Q: What does r2SCAN+rVV10 give for Pm-3m YMg(100) on Ibam Na3AgO2(001) (remark: this method failed a lab check: work of separation)?
A: The ideal work of separation is 2.31 J m-2.

Q: What does r2SCAN+rVV10 give for Ni(001) on Li-ended LiAlO2(101) (γ-LiAlO2 structure) (remark: this method failed a lab check: a work of adhesion's change between two substrates)?
A: The ideal work of separation is 0.96 J m-2, the min(W_sep, 2γ_metal) is 0.96 J m-2 and the equilibrium contact angle is 132 °.

Task: estimate the r2SCAN+rVV10 result for V(110) on Hf-ended SrHfO3(010) (orthorhombic perovskite structure) (remark: this method failed a lab check: a work of adhesion's change between two substrates).
Answer: ideal work of separation 2.04 J m-2, min(W_sep, 2γ_metal) 2.04 J m-2 and equilibrium contact angle 108 °

Task: estimate the r2SCAN+rVV10 result for C2/m Nb2Se(100) on Pm-3m Pd3Sn(110).
Answer: ideal work of separation 2.36 J m-2, shortest distance across the interface 2.45 Å and contact potential across the interface -0.28 eV

Q: What does r2SCAN+rVV10 give for LiPb(11-20) on CdZnTe2(112) [zincblende (110)] (remark: this method failed a lab check: work of separation)?
A: The ideal work of separation is 0.59 J m-2.

Task: estimate the r2SCAN+rVV10 result for cubic ZrO2(111) on Ag2GeS3(100).
Answer: ideal work of separation 0.40 J m-2, shortest distance across the interface 2.38 Å and dipole-induced potential shift at the interface -0.20 eV

Q: What does r2SCAN+rVV10 give for K(110) on ZrO2(101) (tetragonal zirconia structure) (remark: this method failed a lab check: a work of adhesion's change between two substrates)?
A: The ideal work of separation is 0.38 J m-2, the min(W_sep, 2γ_metal) is 0.26 J m-2 and the equilibrium contact angle is 0 °.

Q: What does r2SCAN+rVV10 give for P-3m1 CaZn2P2(0001) on Fm-3m ZrO2(111)?
A: The ideal work of separation is 0.56 J m-2, the shortest distance across the interface is 2.03 Å and the dipole-induced potential shift at the interface is 0.81 eV.

Task: estimate the r2SCAN+rVV10 result for Cu2ZnGeSe4(101) on Ag2BaSnSe4(001).
Answer: ideal work of separation 0.57 J m-2, shortest distance across the interface 2.33 Å and dipole-induced potential shift at the interface 0.17 eV

Q: What does r2SCAN+rVV10 give for P2/c Lu2WO6(001) on R-3c LaAlO3(11-20)?
A: The ideal work of separation is 2.17 J m-2, the shortest distance across the interface is 1.92 Å and the dipole-induced potential shift at the interface is -0.53 eV.

Task: estimate the r2SCAN+rVV10 result for Y2SiO5(10-1) on BaS3(100).
Answer: ideal work of separation 0.69 J m-2, shortest distance across the interface 2.59 Å and dipole-induced potential shift at the interface -0.23 eV

Q: What does r2SCAN+rVV10 give for MgAl2O4(110) on Ge(110)?
A: The ideal work of separation is 1.10 J m-2, the shortest distance across the interface is 1.94 Å and the dipole-induced potential shift at the interface is -1.36 eV.

Q: What does r2SCAN+rVV10 give for Ni3Si(110) on Cd2GeAs4(001) (remark: this method failed a lab check: work of separation)?
A: The ideal work of separation is 2.55 J m-2.

Task: estimate the r2SCAN+rVV10 result for F-43m AlSb(110) on P42/mnm SnO2(110).
Answer: ideal work of separation 1.27 J m-2, shortest distance across the interface 1.78 Å and dipole-induced potential shift at the interface -1.47 eV

Task: estimate the r2SCAN+rVV10 result for InAs(110) on Lu2O3(110).
Answer: ideal work of separation 0.69 J m-2, shortest distance across the interface 2.18 Å and dipole-induced potential shift at the interface 1.61 eV

Task: estimate the r2SCAN+rVV10 result for P-4m2 InGaAs2(100) [zincblende (110)] on F-43m CuI(110).
Answer: work of separation W_sep 0.91 J m-2, minimum film–substrate interatomic distance 2.32 Å and dipole-induced energy shift at the interface -0.05 eV

Q: What does r2SCAN+rVV10 give for Rh(100) on CaZnF4(001) (remark: this method failed a lab check: work of separation)?
A: The ideal work of separation is 0.71 J m-2.

Task: estimate the r2SCAN+rVV10 result for TiN(100) on ZrGeO4(001) (remark: this method failed a lab check: work of separation).
Answer: ideal work of separation 1.29 J m-2

Task: estimate the r2SCAN+rVV10 result for P6/mmm TaB2(10-12) on P63/mmc GaSe(0001) (remark: this method failed a lab check: work of separation).
Answer: ideal work of separation 0.98 J m-2

Task: estimate the r2SCAN+rVV10 result for P63/mmc NiAs(10-10) on R-3m TlBiS2(10-14) (remark: this method failed a lab check: work of separation).
Answer: ideal work of separation 0.54 J m-2

Task: estimate the r2SCAN+rVV10 result for rhombohedral LaAlO3(11-20) on YAlO3(001).
Answer: ideal work of separation 3.89 J m-2, shortest distance across the interface 1.87 Å and dipole-induced potential shift at the interface -0.03 eV

Q: What does r2SCAN+rVV10 give for the Cd(0001)–B-terminated AlB2(0001) (aluminium diboride structure) interface?
A: The ideal work of separation is 1.16 J m-2, the min(W_sep, 2γ_metal) is 0.92 J m-2, the equilibrium contact angle is 0 ° and the equilibrium interfacial distance d0 is 2.46 Å.

Q: What does r2SCAN+rVV10 give for SrTa4O11(10-12) on CaCl2(010)?
A: The ideal work of separation is 1.03 J m-2, the shortest distance across the interface is 2.26 Å and the dipole-induced potential shift at the interface is -1.30 eV.

Task: estimate the r2SCAN+rVV10 result for ZnSiAs2(110) on GaAs(110).
Answer: work of separation W_sep 1.71 J m-2, minimum film–substrate interatomic distance 2.39 Å and dipole-induced energy shift at the interface 0.10 eV

Task: estimate the r2SCAN+rVV10 result for P4/mmm TiAlN2(110) [rock salt (100)] on Cmcm Y3Ge4(001).
Answer: ideal work of separation 1.07 J m-2, shortest distance across the interface 2.51 Å and contact potential across the interface -2.01 eV

Q: What does r2SCAN+rVV10 give for NbFeSb(100) on SrTiO3(100)?
A: The ideal work of separation is 2.03 J m-2, the shortest distance across the interface is 1.81 Å and the dipole-induced potential shift at the interface is -0.04 eV.

Q: What does r2SCAN+rVV10 give for the W(110)–LiYF4(112) (scheelite structure) interface (remark: this method failed a lab check: a work of adhesion's change between two substrates)?
A: The ideal work of separation is 0.71 J m-2, the min(W_sep, 2γ_metal) is 0.71 J m-2 and the equilibrium contact angle is 145 °.

Task: estimate the r2SCAN+rVV10 result for ThNi2(10-11) on SiC(110) [F-43m] (remark: this method failed a lab check: work of separation).
Answer: ideal work of separation 3.24 J m-2

Q: What does r2SCAN+rVV10 give for P4/mmm TiAl(110) on C2/c Li3TaO4(010) (remark: this method failed a lab check: work of separation)?
A: The ideal work of separation is 1.46 J m-2.

Q: What does r2SCAN+rVV10 give for hexagonal BN(0001) on BaZnO2(10-10)?
A: The ideal work of separation is 0.59 J m-2, the shortest distance across the interface is 1.52 Å and the dipole-induced potential shift at the interface is 1.87 eV.

Q: What does r2SCAN+rVV10 give for TiSi2(111) [Fddd] on Ba5Sb4(001) (remark: this method failed a lab check: work of separation)?
A: The ideal work of separation is 0.92 J m-2.

Q: What does r2SCAN+rVV10 give for WO3(001) on trigonal La2O3(01-11)?
A: The ideal work of separation is 0.36 J m-2, the shortest distance across the interface is 2.49 Å and the dipole-induced potential shift at the interface is 1.04 eV.